DFT results

## the gas-phase ligand exchange Ir(acac)(cod) + BH3 → IrH(cod) + BH2OC(CH3)(CHC(CH3)(O)), acac: acetylacetonate, cod: 1,5-cyclooctadiene
ωB97X-D3(BJ) results
Ir-H bond length in the first product (bond formed by the reaction): 1.64 Å
Mayer bond order of the first product's new iridium–hydrogen bond: 0.91
partial atomic charge (Hirshfeld) on Ir in product 1: 0.16 e
B-O bond length in the second product (bond formed by the reaction): 1.53 Å
B–O Mayer bond order in the second product (new bond): 1.58
Hirshfeld atomic charge of B in the second reaction product: 0.06 e

## layered hexagonal AlN doped with 8.33 cat% Sc, held flat, in-plane lattice fixed to that of wurtzite (0001) at -1% biaxial strain, one Al44Sc4N48 special quasirandom structure
HSE06 on r²SCAN+rVV10 geometries results
remark: not checked against measurements
energy relative to the wz film: 455.9 meV per formula unit

## otherwise clean Si0.5Ge0.5(001)-2×1, strained to the lattice of Si (−2.0%), reaction Cl* + H* → HCl(g) (recombinative desorption) at neighbouring atoms of two dimers in one row (Si-Cl and Ge-H), 2.36 nm² cell
r²SCAN+rVV10 results
remark: this method missed its lab check on barriers; one random arrangement of the alloy; the saddle may be that of another motion
reaction barrier: 1.88 eV
energy barrier of the reverse surface reaction, from adsorbed products: 0.10 eV
overall activation energy, largest rise from any state to a later one, with desorption included: 2.17 eV

## ZrCp(NMe2)3 adsorbed on β-Si3N4(0001) with 6.0 NH2 and 6.0 NH per nm², coverage 0.67 per nm², intact
rev-vdW-DF2//r²SCAN+rVV10 results
remark: not checked against measurements
Ead (negative values indicate attraction to the surface): -0.79 eV

## NH-covered TiN(111) with one group on every site that the next nitrogen layer would occupy, reaction N-H* + MoO2Cl2 → N-MoO2Cl* + HCl, 10 Pa gas pressure, 0.93 nm² cell
transition-state theory on r²SCAN+rVV10 results
remark: this method missed its lab check on sticking probabilities; crowded by its periodic images; the adsorbed molecule is an ion
Arrhenius activation energy for reaction from the adsorbed state (250 °C): 1.17 eV
log10 of the frequency factor for reaction of the adsorbed molecule in s⁻¹ at 250 °C: 11.4
decadic logarithm of the rate coefficient in s⁻¹ for reaction out of the adsorbed state at 250 °C: 0.1

## amorphous HfO2 with 6.7 OH per nm², (cyclopentadienyl)tris(dimethylamido)hafnium adsorbed on a full inhibitor layer of (dimethylamino)trimethylsilane (bound by SiMe3(NMe2) + H* → SiC3H9* + C2H7N; 2.5 per nm²), less one molecule per cell,, 1.19 nm² cell
rev-vdW-DF2//r²SCAN+rVV10 results
remark: not checked against measurements; one patch of a glass that a learned potential made
molecular E_ads, negative for exothermic adsorption: -0.96 eV

## Rb2Au3Tl [Pmma, #51], structure optimized with r2SCAN, axes chosen so that c > b > a
DFT-HSE06 results
Sharvin conductance per unit area through the (001) plane: 0.0698 ×10¹⁵ S/m²
Sharvin conductance per unit area through the (100) plane: 0.0978 ×10¹⁵ S/m²
Sharvin conductance per unit area through the (010) plane: 0.0666 ×10¹⁵ S/m²
Sharvin conductance per unit area through the (110) plane: 0.0906 ×10¹⁵ S/m²
Sharvin conductance per unit area through the (101) plane: 0.0920 ×10¹⁵ S/m²
Sharvin conductance per unit area through the (011) plane: 0.0651 ×10¹⁵ S/m²

## adlayer of Me-amd on Al/Sc-terminated Al3Sc(111), 2.03 nm² cell, Me-amd: N,N'-dimethylacetamidinate
rev-vdW-DF2 results
remark: not checked against measurements
ΔEf per adsorbate at θ = 0.5 nm⁻² (ref. CH4(g), NH3(g), H2(g)): 2.71 eV
ΔEf per adsorbate at θ = 1.0 nm⁻² (ref. CH4(g), NH3(g), H2(g)): 2.71 eV
ΔEf per adsorbate at θ = 1.5 nm⁻² (ref. CH4(g), NH3(g), H2(g)): 2.69 eV
ΔEf per adsorbate at θ = 2.0 nm⁻² (ref. CH4(g), NH3(g), H2(g)): 2.73 eV
ΔEf per adsorbate at θ = 2.5 nm⁻² (ref. CH4(g), NH3(g), H2(g)): 2.86 eV
ΔEf per adsorbate at θ = 3.0 nm⁻² (ref. CH4(g), NH3(g), H2(g)): 2.93 eV